{"compound": "quartz-type germanium dioxide", "system": "hafnium-phosphorus pair (Hf_{Ge}–P_{Ge})", "method": "HSE06", "binding energy (positive if they attract) (Hf_Ge(0) + P_Ge(+1) → Hf_Ge–P_Ge(+1)) [eV]": 0.36}
{"compound": "(100)-oriented B-niobium pentoxide surface", "space_group": "C2/c", "system": "O-terminated, with Nb beneath, from the bulk band edges", "method": "r²SCAN", "ionization energy [eV]": 7.9, "observed": "Nb2O5 (phase not stated): ionisation energy = 7.79 eV"}
{"compound": "Sr2LaGaO5", "space_group": "Fmmm", "system": "strontium antisite on the lanthanum site", "method": "r²SCAN with HSE06 band edges", "transition level above valence band (0/-1) [eV]": 0.83, "transition level below conduction band (0/-1) [eV]": 4.16}
{"compound": "C10H10N8Ni", "space_group": "P-1", "system": "(110) surface, ending in H over half a plane of C6H4N6, C, HN, C, H, Ni, H, N, CHN, H, CH, C3HN2, C3HN2, CH, H, CHN, N, H, Ni, H, C, HN, C, H, C6H4N6, H, C and N, from the bulk band edges", "method": "HSE06", "electron affinity [eV]": 2.8}
{"compound": "BaYCuSe3", "space_group": "Cmcm", "system": "(010) surface, ending in Ba over 2 Se", "method": "r²SCAN+rVV10", "filled surface states above valence top [eV]": 0.16, "tensile surface stress averaged over directions [N/m]": -0.6}
{"compound": "β-Si3N4", "space_group": "P63/m", "system": "Al on Si's site next to interstitial O", "method": "HSE06", "remark": "the host may rearrange around Al_Si–O_i(-3); the host may rearrange around O_i(-2)", "binding energy (positive if they attract) (Fermi level at the conduction band's bottom) [eV]": -0.62}
{"compound": "La9Ru4In5", "space_group": "I4/mmm", "system": "isolated Ga solute atom", "method": "r²SCAN", "remark": "it replaces In", "heat of solution at saturation [eV]": 0.20, "change of volume [Å³ per solute atom]": -6.0}
{"compound": "beta-potassium tetrafluoroargentate(II)", "system": "(11-1)-oriented surface, KF-terminated, with F, F, KF and 2 Ag beneath, from the bulk band edges", "method": "HSE06", "ionization energy [eV]": 6.8}
{"compound": "Sc3Zr2Co2", "space_group": "C2/m", "system": "(100) surface, ending in half a plane of Sc over Sc and Zr", "method": "r²SCAN", "surface energy [J/m²]": 1.4}
{"compound": "CdIn4As4S", "space_group": "R3m", "system": "nitrogen atom occupying a sulfur lattice site", "method": "HSE06", "transition level above valence band (0/-1) [eV]": 0.04, "transition level below conduction band (0/-1) [eV]": 0.44}
{"compound": "(01-18)-oriented ZnInAsTe surface", "space_group": "R3m", "system": "terminated by a half layer of InAs, with ZnTe beneath, from the bulk band edges", "method": "r²SCAN+rVV10", "ionization energy [eV]": 5.2}
{"compound": "zinc-blende InP", "space_group": "F-43m", "system": "C on P's site next to Zn on In's site", "method": "HSE06", "remark": "C_P–Zn_In(+3) has rearranged away from the named sites; C_P–Zn_In(+2) can rearrange into a lower defect; the host may rearrange around C_P–Zn_In(+2); at or just beyond a band edge in HSE06", "transition level above valence band (+3/+2) [eV]": -0.06, "transition level below conduction band (+3/+2) [eV]": 1.42}
{"compound": "In4As3Se", "space_group": "I-42m", "system": "isolated Si solute atom", "method": "r²SCAN+rVV10", "remark": "it replaces Se", "heat of solution at saturation [eV]": -1.17, "change of volume [Å³ per solute atom]": -21.1}
{"compound": "NaBa3TaO6", "space_group": "R-3c", "system": "sodium vacancy, in the growth limit that most favours this defect", "method": "r²SCAN with HSE06 band edges", "remark": "further charges may be stable", "formation energy with Fermi level in mid gap [eV]": -0.21}
{"compound": "(001)-oriented BiScSe3 surface", "space_group": "P21/m", "system": "Se-terminated, with Bi beneath", "method": "r²SCAN+rVV10", "outer atoms move out from slab middle (Se) [Å]": -0.20}
{"compound": "(100)-oriented CaNiP2O7 surface", "space_group": "P-1", "system": "O-terminated, with O beneath", "method": "r²SCAN+U", "surface energy [J/m²]": 0.6}
{"compound": "(110)-oriented Ba2Hf3O8 surface", "space_group": "C2/m", "system": "O-terminated, with O and Ba beneath", "method": "r²SCAN", "surface energy [J/m²]": 0.9}
{"compound": "(10-1)-oriented CuMnTe4 surface", "space_group": "P2/m", "system": "Te-terminated, with Mn beneath and, on the other side, Te-terminated, with Cu beneath", "method": "r²SCAN+rVV10", "mean surface energy [J/m²]": 0.44, "mean tensile surface stress averaged over directions [N/m]": 0.2}
{"compound": "zirconia", "system": "diffusion of the Ge_{Zr}-V_{Zr} complex, monoclinic, 4- charge state", "method": "RPA+ on r²SCAN's orbitals", "remark": "this method missed its lab check", "migration barrier (along [0 0 1]) [eV]": 2.70}
{"compound": "Pb5Zr4TiO15", "space_group": "Cm", "system": "interstitial H, in the growth that favours it most", "method": "r²SCAN with HSE06 band edges", "formation energy with Fermi level in mid gap [eV]": 0.53}
{"compound": "Zr5Ti7O24", "space_group": "Pc", "system": "neutral zirconium vacancy, 2a site (0, 0.08, 0), Zr-rich conditions", "method": "r²SCAN", "change of net moment [μB]": 0.0}
{"compound": "Ba3V1.8Nb0.2O8", "space_group": "R-3m", "system": "randomly substituted solid solution", "method": "HSE06", "computed band gap [eV]": 5.4}
{"compound": "germanium", "system": "tantalum diffusing interstitially, 1+ charge state, unpaired electrons: 2", "method": "r²SCAN", "migration barrier (in all three dimensions) [eV]": 1.11}
{"compound": "Sr2ZnO3", "space_group": "Pnma", "system": "vanadium atom occupying a zinc lattice site", "method": "r²SCAN with HSE06 band edges", "emission width at 300 K (electron capture at charge +3) [eV]": 0.73}